## 2H-MoTe2 [P63/mmc], Ti on Mo's site
r²SCAN+rVV10 results
remark: this charge state isn't settled
d_NN(Ti–Te) at q = 0: 2.72 angstrom
off-center displacement of Ti (charge state 0): 0.02 angstrom

## α-GeTe [R3m], Ti on Ge's site
DD-RSH-CAM results
d_NN(Ti–Te) at q = +1: 2.86 angstrom
off-center displacement of Ti (charge state +1): 0.31 angstrom
d_NN(Ti–Te) at q = 0: 2.90 angstrom
off-center displacement of Ti (charge state 0): 0.20 angstrom

## alpha-arsenic telluride [C2/m, no. 12], Ti interstitial
HSE06 results
remark: this charge state isn't settled
d_NN(Ti–Te) at q = +4: 2.61 angstrom
d_NN(Ti–As) at q = 0: 2.63 angstrom
d_NN(Ti–Te) at q = -4: 2.59 angstrom